Computed values

TaMoS2Se2 (P3m1), I substituting for Se (site 1 of 4), 1 in 12; PET-MAD-S 1.6 (machine-learned potential) (remark: doubtful: it includes the strain energy of another functional's geometry); energy of substitution: 1.4 eV
orthorhombic ErSeO₃Cl (Pnma); hybrid DFT (HSE06); maximum atom-resolved spin moment: 2.962 Bohr magnetons
monoclinic ZnMoO₄ (P2/c), Zr_Mo defect, 1 out of 4; DFT (r2SCAN); unit-cell parameter a: 4.692 Å; unit-cell edge length b: 5.706 Å; c: 4.949 Å; mean dopant–neighbour distance over the 4 closest atoms: 2.026 Å; volume change per atom: 1.344 %
monoclinic TaTi₅O₁₂ (C2/m), neutral V_Ti defect (site 3 of 3), pure-element reservoirs, 36-atom supercell; DFT (PBEsol); formation energy E_f: 9.5 eV
tetragonal NbIr (P4/mmm); DFT (LDA); N(E) within ~0.4 eV of E_F: 0.801 states/eV per atom
monoclinic Ge₉Si₅ (Cm); DFT (LDA); calculated width of the largest electronic gap close to E_F: 0.412 eV; calculated energy gap between occupied and unoccupied states: 0.412 eV
CdZn3Te4 (P-4m2), neutral Cd-on-Te antisite (next to 4 Zn), 32-atom cell; hybrid DFT (HSE06); calculated width of the largest electronic gap close to E_F: 1.033 eV; calculated energy gap between occupied and unoccupied states: 0.000 eV
monoclinic ZnHg₂Se₃ (Cm); DFT (r2SCAN); calculated electronic band gap: 0.0 eV
monoclinic NbW₄S₁₀ (Cm); r²SCAN+D3(BJ); mean interlayer d-spacing: 6.076 Å
trigonal Ba₃Ti₂PbO₉ (P-3m1); DFT (r2SCAN); calculated width of the largest electronic gap close to E_F: 2.410 eV; calculated energy gap between occupied and unoccupied states: 2.410 eV
tetragonal Sr₄SnS₅ (I4/m); hybrid DFT (HSE06) (remark: doubtful); 589 nm reflectivity: 30.24 %; refractive index n (λ = 589 nm): 3.429; optical constant k at λ = 589 nm: 0.216
W2Ni5Pt (P-4m2), far pair; r²SCAN+SOC (remark: doubtful: the average over energy may be far from the value at the Fermi level itself, and can even change the other way); N(E) within ~0.4 eV of E_F: 0.358 states/eV per atom
monoclinic In₂HfCl₂Br₄ (C2/m), (110) surface, 11.7 Å thin film; HLE17; ionization potential: 7.9 eV
tetragonal AuGeP₂ (I-42d), neutral Ge_P defect, 32-site supercell; WC; N(E) within ~0.4 eV of E_F: 0.389 states/eV per atom
hexagonal NaO (P6₃/mmc), neutral Heᵢ defect, 32-site supercell; MS-B86bl; calculated width of the largest electronic gap close to E_F: 2.569 eV; calculated energy gap between occupied and unoccupied states: 2.569 eV
Ba2CaWO6 (C2/m), (010) surface, 8.8 Å film; hybrid DFT (HSE06); E_vac − E_CBM: 2.5 eV
hexagonal ordered Zr₂CTe₀.₅Se₀.₅ (P-6m2), (11-20) surface, 3.5 Å thin film; hybrid DFT (HSE06); N(E) within ~0.2 eV of E_F: 0.587 states/eV per atom
tetragonal MgRhZn (I4mm), Ag_Mg defect, 1 out of 9; r²SCAN+SOC; N(E) within ~0.4 eV of E_F: 0.284 states/eV per atom
tetragonal Ta₅Mo (P4/mmm), (110) surface, 9.2 Å thin film; DFT (PBEsol); calculated electronic band gap: 0.0 eV
tetragonal Nb₄Sn₃ (I4/mmm); DFT (PBEsol); bulk elastic modulus: 149 GPa
orthorhombic Ti₃WSi₈ (C222), neutral V_Si defect (next to 9 Si, 4 Ti and 1 W), pure-element reservoirs, 24-atom supercell; DFT (LDA) (remark: doubtful: it includes the strain energy of another functional's geometry); formation energy E_f: 2.5 eV
tetragonal PtAl₄Ge (P4/mmm), (101) surface, 6.9 Å thin film; hybrid DFT (HSE06) (remark: doubtful: it includes the strain energy of another functional's geometry); surface energy: 1.0 J/m2
monoclinic MgZn₅S₅Se (Pm), neutral V_S defect (site 5 of 5), pure-element reservoirs, 24-atom supercell; DFT (PBEsol); formation energy E_f: 3.7 eV
monoclinic ordered Hf₂CoNiSi₂.₅Ge₁.₅ (Cm); hybrid DFT (HSE06); N(E) within ~0.4 eV of E_F: 0.272 states/eV per atom; ΔH_mix relative to Hf₂CoNiSi₄ (Pm) and Hf₂CoNiGe₄ (Pm): 8.081 meV per atom
Rb2LiTiCl6 (P-3m1); hybrid DFT (HSE06); magnetic moment per atom: 0.1 μB/atom
tetragonal Cu₂PS₄ (I-42m); MACE-MPA-0 (machine-learned potential); bulk elastic modulus: 38 GPa
ZnO (R3m); DSH; calculated width of the largest electronic gap close to E_F: 3.630 eV; calculated energy gap between occupied and unoccupied states: 3.630 eV [measured: ZnO (P63mc): band gap = 3.2 eV (bulk)]
tetragonal Fe₂Co (I4/mmm), Mn_Co defect, 1 out of 9; PBEsol+DMFT; largest persistent d-electron local moment in the paramagnet: 2.620 Bohr magnetons; largest unscreened (instantaneous) d-shell local moment: 3.089 Bohr magnetons
tetragonal Sc₅Ru₄Rh (P4/mmm), (110) surface, 9.0 Å thin film; DFT (PBEsol); calculated electronic band gap: 0.0 eV
HfZrGa2 (I41md), (110) surface, 5.4 Å film; DFT (LDA); N(E) within ~0.2 eV of E_F: 0.799 states/eV per atom
ordered Ta₁.₅Nb₀.₅Mn, (110) thin film, ~9 Å thick ({110} of the parent cubic lattice), outermost Mn replaced by Ti; hybrid DFT (HSE06); N(E) within ~0.2 eV of E_F: 0.795 states/eV per atom
orthorhombic Zr₂Ru₃PdSi₃ (Amm2); DFT (PBEsol); N(E) within ~0.4 eV of E_F: 0.587 states/eV per atom